Simulation summary

## beta-trisilicon tetranitride, substitutional Al on the Si site (Al<sub>Si</sub>), charge state -1, free-carrier scattering neglected, defect concentration 1 × 10²⁰ cm⁻³, directionally averaged
PBEsol (partly with r2SCAN force constants) + T-matrix and Boltzmann transport results
remark: the same calculation in r2SCAN missed its lab check on dopants that give free carriers; the defect's scattering is probably a little low; this method makes the pure crystal's conductivity far too high
increase in inverse thermal conductivity at 300 K: 1.5 m K/kW